Computed values

[r2SCAN+rVV10] gallium chromium telluride (Ga2CrTe4) in #164: imaginary part of the interband dielectric function at 0.5 eV = 5.5, imaginary part of the interband dielectric function at 0.75 eV = 3.4, imaginary part of the interband dielectric function at 1 eV = 3.6, imaginary part of the interband dielectric function at 1.25 eV = 5.5, imaginary part of the interband dielectric function at 1.5 eV = 4.4, imaginary part of the interband dielectric function at 2 eV = 5.0
[r2SCAN] Pd-Pt-Zn compound PdPtZn3 in #63: imaginary part of the interband dielectric function at 0.5 eV = 50, imaginary part of the interband dielectric function at 0.75 eV = 36, imaginary part of the interband dielectric function at 1 eV = 29, imaginary part of the interband dielectric function at 1.25 eV = 17, imaginary part of the interband dielectric function at 1.5 eV = 13, imaginary part of the interband dielectric function at 2 eV = 12
[r2SCAN] C14 TaCr2: imaginary part of the interband dielectric function at 0.5 eV = 66, imaginary part of the interband dielectric function at 0.75 eV = 64, imaginary part of the interband dielectric function at 1 eV = 38, imaginary part of the interband dielectric function at 1.25 eV = 32, imaginary part of the interband dielectric function at 1.5 eV = 34, imaginary part of the interband dielectric function at 2 eV = 39
[r2SCAN] Y2TaMnSi2 in P-4m2: imaginary part of the interband dielectric function at 3 eV = 14, imaginary part of the interband dielectric function at 5 eV = 9.2